Computed values

| compound | space group | system | theory | remark | result |
|---|---|---|---|---|---|
| Sr3Cr2O8 | R-3m, rhombohedral | N_i^0, 26-atom cell | r2SCAN-L | - | density of states within about 0.4 eV of the Fermi level 0.506 states/eV per atom; spin polarisation near the Fermi level 53.93 %; net spin moment of the cell 2.534 μB |
| Zr3Ti4NiSi8 | Pm | - | optB88-vdW | - | density of states within about 0.4 eV of the Fermi level 0.498 states/eV per atom |
| SnSiTe3 | P-31m, trigonal | - | r2SCAN+rVV10 | - | density of states within about 0.4 eV of the Fermi level 0.332 states/eV per atom |
| SrAuCuGe2 | I-4m2 | - | r²SCAN | - | density of states within about 0.4 eV of the Fermi level 0.315 states/eV per atom |
| In4GaAlSb6 | Pmm2, orthorhombic | Mg_In (site 2 of 4), 1 in 8 | PBEsol | doubtful | density of states within about 0.4 eV of the Fermi level 0.412 states/eV per atom |
| half-Heusler ZrRuSb | - | - | r²SCAN | - | density of states within about 0.4 eV of the Fermi level 1.076 states/eV per atom |
| Fe3Pt2Ni2 | P-1 | - | PBEsol | - | density of states within about 0.4 eV of the Fermi level 1.052 states/eV per atom; spin polarisation near the Fermi level -34.41 %; largest spin moment on one atom 2.784 μB |
| Sr4Pt2Cu6PbAs7 | Cm | far pair | rev-vdW-DF2 | - | density of states within about 0.4 eV of the Fermi level 0.369 states/eV per atom |
| MgZr2Pt2 | P4/mbm, tetragonal | V_Zr^0, 30-atom cell | PBEsol | - | density of states within about 0.4 eV of the Fermi level 0.711 states/eV per atom |
| AuSnSb2 | I-42d, tetragonal | - | BEEF-vdW | - | density of states within about 0.4 eV of the Fermi level 0.448 states/eV per atom |
| SrRh2O6 | P-31m, trigonal | Pt_Rh, 1 in 6 | PBEsol | - | density of states within about 0.4 eV of the Fermi level 0.723 states/eV per atom; spin polarisation near the Fermi level 0.08 %; net spin moment of the cell 4.709 μB; largest spin moment on one atom 0.456 μB |
| B2 PdAl | - | Ni_Pd, 1 in 16 | HSE06 | - | density of states within about 0.4 eV of the Fermi level 0.283 states/eV per atom |
| Y2AgGe2 | P4/mbm, tetragonal | - | SG4 | - | density of states within about 0.4 eV of the Fermi level 0.461 states/eV per atom |
| beta-TcCl3 | - | - | rMS-RPBEl | - | density of states within about 0.4 eV of the Fermi level 0.629 states/eV per atom |
| Fe2CoPt3Ni2 | Pmmm | Ru substituting for Fe, 1 in 8 | SOGGA | - | density of states within about 0.4 eV of the Fermi level 0.914 states/eV per atom; spin polarisation near the Fermi level -37.95 %; net spin moment of the cell 39.98 μB; largest spin moment on one atom 3.085 μB |
| B2 MnPd | - | Bi_Mn, 1 in 16 | PBEsol | - | density of states within about 0.4 eV of the Fermi level 0.617 states/eV per atom; spin polarisation near the Fermi level 0.09 %; net spin moment of the cell 3.578 μB; largest spin moment on one atom 3.908 μB |